Calculated properties

Cu5SbAs2Se8 [P1], middle pair
functional: DFT-LDA
remark: doubtful: it includes the strain energy of another functional's geometry
binding energy Eb of the defect pair (negative for attraction): -0.849 eV

ScPd14Au [P4/mmm], neutral vacancy on the Pd sublattice (VPd) (site 2 of 5), 32-atom cell
functional: r2SCAN+SOC
near-Fermi-level density of states (DOS, window half-width ≈ 0.4 eV): 1.205 states/eV per atom

ScAgTe2 [R3m], neutral vacancy on the Ag sublattice (VAg), 28-atom cell, from the pure elements
functional: DFT (PBEsol)
defect formation enthalpy ΔHf: 0.18 eV

La2NBi [P4/nmm], (100) surface, 4.8 Å film
functional: DFT (PBEsol)
CBM depth below vacuum: 2.42 eV

MgY2Ag [Fm-3m]
functional: r2SCAN meta-GGA
lattice constant a: 7.433 Å

Ca2CoPt3Si4 [P-4m2], neutral vacancy on the Si sublattice (VSi) (site 1 of 3), 30-atom cell
functional: BEEF-vdW
remark: doubtful
total spin magnetic moment of the cell: 2.038 Bohr magnetons

Mg4Ag5Zn [P4/mmm], (110) surface plane, 9.2 Å film
functional: r2SCAN meta-GGA
remark: doubtful
near-Fermi-level density of states (DOS, window half-width ≈ 0.2 eV): 0.343 states/eV per atom

Ca2AgAu3Ge2S8 [P2]
functional: r2SCAN meta-GGA
volume: 23.6 Å³/atom